Computed values

1. YAlN2 (space group P-6m2): PBE effective mass of electrons 0.11 m_e